DFT results

When C16H18NPS2 (P-1) is calculated with r²SCAN+rVV10, the avg. Bader vol. (C) is 11.1 Å^3, the avg. Bader vol. (H) is 6.5 Å^3, the avg. Bader vol. (P) is 7.3 Å^3, the avg. Bader vol. (N) is 13.2 Å^3 and the avg. Bader vol. (S) is 33.5 Å^3.